Calculated properties

Crystal & Space group & Case & Method & Remark & Result \\
\hline
Sc6InGa & P4/mmm & neutral Ga vacancy, 32-atom cell & r2SCAN+SOC & doubtful: the average over energy may be far from the value at the Fermi level itself, and can even change the other way & DOS within ~0.4 eV of EF 1.414 states/eV per atom \\
Ta2NbFe9 & R-3m & neutral antisite Nb on the Fe sublattice (site 2 of 3), 36 atoms/cell & BEEF-vdW & - & DOS within ~0.4 eV of EF 1.115 states/eV per atom; spin polarisation in the vicinity of the Fermi level -9.78 %; total spin moment ms of the cell 38.74 μ_B; max. atomic spin moment ms 1.922 μ_B \\
Hf3Ru3Ge2Si & P-62m & - & PBEsol & - & DOS within ~0.4 eV of EF 0.442 states/eV per atom \\
NbV2C2 & R-3m & - & r2SCAN & - & DOS within ~0.4 eV of EF 0.513 states/eV per atom \\
Ca2Ni & P-1 & - & HSE12s+SOC & - & DOS within ~0.4 eV of EF 0.572 states/eV per atom \\
TiNi6Ge & P4/mmm & Fe incorporated on the Ni sublattice (next to 8 Ni and 4 Ti), site fraction 1/24 & PBEsol & - & DOS within ~0.4 eV of EF 0.648 states/eV per atom; spin polarisation in the vicinity of the Fermi level -13.75 %; total spin moment ms of the cell 2.05 μ_B; max. atomic spin moment ms 1.461 μ_B \\
PdAuAg6 & P-6m2 & neutral Ag vacancy defect (site 2 of 2), 24 atoms/cell & r2SCAN+SOC & - & DOS within ~0.4 eV of EF 0.283 states/eV per atom \\
RuIr3 & C2/m & - & r2SCAN & - & DOS within ~0.4 eV of EF 0.873 states/eV per atom \\